{"formula": "CaLa₂Cu₂O₆", "sg": "No. 139", "case": "Ca–La antisite pair, charge: 0", "xc": "r2SCAN", "energy to exchange two nearby atoms [eV]": 0.61}
{"formula": "MgZn₃S₄", "sg": "No. 215", "case": "Mg–Zn antisite pair, charge: 0", "xc": "r2SCAN", "energy to exchange two nearby atoms [eV]": -0.04}
{"formula": "tetragonal scheelite BiVO4", "sg": "I41/a", "case": "Bi and V on each other's sites, charge: 0", "xc": "r2SCAN", "remark": "ends as another defect, in which an exchanged atom lies far from the site that it was given", "energy to exchange two nearby atoms [eV]": 2.56}
{"formula": "Cs3In2Cl9", "sg": "R-3c", "case": "Cs and In on each other's sites, charge: 0", "xc": "r2SCAN+rVV10", "remark": "ends as another defect, in which an exchanged atom lies far from the site that it was given", "energy to exchange two nearby atoms [eV]": 2.52}
{"formula": "Ta6C3N", "sg": "R3", "case": "C and N on each other's sites, charge: 0", "xc": "r2SCAN", "energy to exchange two nearby atoms [eV]": 0.01}
{"formula": "zircon GdVO₄", "case": "Gd–V antisite pair, charge: 0", "xc": "r2SCAN", "remark": "ends as another defect, in which an exchanged atom lies far from the site that it was given", "energy to exchange two nearby atoms [eV]": 6.52}
{"formula": "MgSc₂S₄ thiospinel", "case": "Mg–Sc antisite pair, charge: 0", "xc": "r2SCAN", "energy to exchange two nearby atoms [eV]": 1.01}
{"formula": "LaMgGa", "sg": "No. 189", "case": "Ga–Mg antisite pair, charge: 0", "xc": "r2SCAN", "energy to exchange two nearby atoms [eV]": 1.02}